{"formula": "melilite-type Be₂Pr₂GeO₇", "xc": "TM", "remark": "not the ground state", "largest spin moment on one atom [μB]": 1.897}
{"formula": "trigonal ordered In₀.₅Ga₀.₅F₃", "sg": "P3̄1c", "case": "neutral H interstitial, supercell size: 48 atoms, reference: pure elements", "xc": "HSE", "remark": "doubtful: it includes the strain energy of another functional's geometry", "defect formation energy [eV]": 2.36}
{"formula": "orthorhombic MgSn₇O₈", "sg": "Amm2", "case": "isolated sheet, 1 monolayer", "xc": "rMS-RPBEl", "remark": "doubtful: it includes the strain energy of another functional's geometry", "energy of formation [eV per atom]": -1.24}
{"formula": "AgGa4Al3", "sg": "C2/m", "case": "(010) surface, 5.8 Å film", "xc": "GGA-PBEsol", "density of states within about 0.2 eV of the Fermi level [states/eV per atom]": 0.388}
{"formula": "Eu2SeS3", "sg": "Imm2", "xc": "SOGGA", "net moment [μB per atom]": 2.00}
{"formula": "tetragonal SrPdSi₃", "sg": "I4mm", "case": "(100)-oriented surface, t_film = 4.3 Å", "xc": "optPBE-vdW", "remark": "doubtful: it includes the strain energy of another functional's geometry", "surface energy [J/m²]": 0.93}
{"formula": "Mg₂Pd₄Sn₃", "case": "(001) surface slab, thickness ≈ 9 Å, indexed as {0001} in the underlying hexagonal cell, Pb substituted for the outermost Sn", "xc": "DFT-LDA", "work function [eV]": 4.50}
{"formula": "CaScSb", "sg": "P4/nmm", "case": "neutral Sb interstitial, 24-atom cell, from the pure elements", "xc": "r²SCAN", "defect formation energy [eV]": 2.36}
{"formula": "tetragonal Hf₃Ru₂Ni", "sg": "P4/mmm", "case": "(110)-oriented surface, t_film = 6.8 Å", "xc": "optPBE-vdW", "remark": "doubtful: it includes the strain energy of another functional's geometry", "surface energy [J/m²]": 2.06}
{"formula": "tetragonal NiCu₆Al", "sg": "P4/mmm", "case": "Ag atom occupying a Cu lattice site (next to 2 Al, 8 Cu and 2 Ni), 1/24 substitution", "xc": "r²SCAN", "substitution energy [eV]": 0.66}
{"formula": "tetragonal Ti₃Ta₂NbRu₆", "sg": "I4/mmm", "case": "neutral Ta on the Ti site (site 1 of 2), 24 atoms per supercell", "xc": "HSE03", "density of states within about 0.4 eV of the Fermi level [states/eV per atom]": 0.911}
{"formula": "cubic Ba₂YPdO₆", "sg": "Fm3̄m", "case": "La atom occupying an Y lattice site, 1/4 substitution", "xc": "HSE", "density of states within about 0.4 eV of the Fermi level [states/eV per atom]": 0.728}
{"formula": "rhombohedral Ta₆Fe₇", "sg": "R3̄m", "case": "(101̄1)-oriented surface, t_film = 4.1 Å", "xc": "GGA-PBEsol", "work function [eV]": 4.15}
{"formula": "trigonal VSi₂", "sg": "P3₂12", "xc": "DFT-LDA", "density of states within about 0.4 eV of the Fermi level [states/eV per atom]": 0.467}
{"formula": "LiNbO2", "sg": "P63/mmc", "case": "Na substituting for Li, 1 in 8", "xc": "SevenNet-l3i5 (machine-learned potential)", "substitution energy [eV]": 0.69}
{"formula": "HgSnS", "sg": "P3m1", "case": "(11-20) surface, 5.9 Å film", "xc": "HSE12", "electron affinity [eV]": 3.21}
{"formula": "cubic RuPdZnGa", "sg": "F4̄3m", "case": "(110)-oriented surface, t_film = 4.2 Å", "xc": "GGA-PBEsol", "calculated band gap [eV]": 0.00}
{"formula": "monoclinic ordered Hf₀.₅Zr₀.₅S₀.₇₅Se₁.₂₅", "sg": "Pm", "case": "Ta atom occupying a Zr lattice site (next to 1 S and 5 Se), 1/4 substitution", "xc": "PET-OMat-S+D3(BJ) (machine-learned potential)", "substitution energy [eV]": 1.69}
{"formula": "rhombohedral InGaCrAlO₆", "sg": "R3", "xc": "DD-RSH-CAM", "net moment [μB per atom]": 0.30}
{"formula": "stannite-type Cu₂ZnSnS₄", "xc": "HSE12s", "calculated widest gap near the Fermi level [eV]": 1.543, "calculated gap between filled and empty levels [eV]": 1.543}
{"formula": "SrZn2AlSi", "sg": "I4mm", "xc": "r2SCAN+D3(BJ)", "density of states within about 0.2 eV of the Fermi level [states/eV per atom]": 0.216}
{"formula": "rhombohedral CrTi₂NbN₄", "sg": "R3m", "case": "neutral N vacancy (next to 6 Ti), supercell size: 32 atoms, reference: pure elements", "xc": "GGA-PBEsol", "defect formation energy [eV]": 2.77}
{"formula": "monoclinic Cs₄CrSeS₃", "sg": "Cm", "xc": "r²SCAN", "net moment [μB per atom]": 0.22}
{"formula": "tetragonal ordered Sr₀.₅Ca₀.₅Te₂", "sg": "P4/nbm", "xc": "r²SCAN", "mean electron mass [electron masses]": 0.41}
{"formula": "orthorhombic MoAl₂", "sg": "Cmcm", "case": "neutral Al on the Mo site, 36 atoms per supercell", "xc": "r²SCAN", "mean outward shift of the defect site's first shell of neighbours [Å]": 0.021, "largest shift of a host atom [Å]": 0.085}
{"formula": "D019 MoIr₃", "xc": "MS0", "density of states within about 0.4 eV of the Fermi level [states/eV per atom]": 0.586}
{"formula": "rhombohedral YGaSe₂", "sg": "R3̄m", "case": "(112̄0)-oriented surface, t_film = 10.1 Å", "xc": "HSE", "calculated smallest direct gap [eV]": 1.514}
{"formula": "monoclinic Sn₂PtS₅Se", "sg": "Cm", "xc": "MS-B86bl", "remark": "doubtful: it includes the strain energy of another functional's geometry", "energy of formation [eV per atom]": -0.32}
{"formula": "TaW", "sg": "P4/nmm", "case": "Nb substituting for Ta, 1 in 16", "xc": "GGA-PBEsol", "substitution energy [eV]": 0.06}
{"formula": "trigonal HgGaTeI", "sg": "P3m1", "xc": "MACE-MPA-0+D3(BJ) (machine-learned potential)", "bulk modulus [GPa]": 27}
{"formula": "minium (Pb₃O₄)", "case": "Cd atom occupying a Pb lattice site (6-fold site), 1/12 substitution", "xc": "SevenNet-l3i5 (machine-learned potential)", "substitution energy [eV]": 1.22}
{"formula": "tetragonal Y₄AgZn", "sg": "P4/mmm", "case": "(110)-oriented surface, t_film = 5.0 Å", "xc": "DFT-LDA", "remark": "doubtful: it includes the strain energy of another functional's geometry", "surface energy [J/m²]": 1.08}